Calculations on Cd4SnS5 [I4/mmm] (at 2 GPa) with PBEsol yield an electronic DOS in a window of about ±0.2 eV centered on the Fermi energy of 0.133 states/eV per atom.

Calculations on Ag1 Ru1 Zn2 [Fm-3m] with HSE06 yield an electronic DOS in a window of about ±0.2 eV centered on the Fermi energy of 0.253 states/eV per atom, a mean magnitude of the group velocity on the Fermi surface of 7.231 10⁵ m/s, a G<sub>VRH</sub> of 66.01 GPa, a Hill-averaged Young's modulus of 172.5 GPa, a C<sub>11</sub> of 202.0 GPa and a C<sub>12</sub> of 122.3 GPa.

Calculations on Cu1 Sn1 Zr1 [P6<sub>3</sub>mc] (+1.5% biaxial strain in the (0001) plane) with LDA (remark: doubtful) yield an electronic DOS in a window of about ±0.2 eV centered on the Fermi energy of 0.367 states/eV per atom.

Calculations on Ir1 Rh2 V1 [Ama2] with HSE06 yield an electronic DOS in a window of about ±0.2 eV centered on the Fermi energy of 0.395 states/eV per atom.